* NbCo6Ge3Si3 (P6mm): PBEsol lattice parameter a 4.885 angstrom, c-axis lattice parameter 7.547 angstrom, ρ 7.970 g/cc, nearest-neighbor distance averaged over all atoms 2.359 angstrom, shortest Nb–X distance (X in the first shell) 2.522 angstrom, distance from Nb to its farthest first-shell neighbor 3.123 angstrom
* Sn8S2Se3Te3 (Pmm2), -2% biaxial strain in the (010) plane: PBE lattice parameter a 4.260 angstrom, b-axis length 8.803 angstrom, c-axis lattice parameter 12.32 angstrom, ρ 5.870 g/cc, nearest-neighbor distance averaged over all atoms 2.887 angstrom, shortest Te–X distance (X in the first shell) 3.007 angstrom